Calculated properties

| compound | space group | system | theory | hydrolysis energy (forming H2Se) [eV per H₂O] |
|---|---|---|---|---|
| MnIn14GeTe8Se16 | P1 | anion: Se | r²SCAN+rVV10 | 0.17 |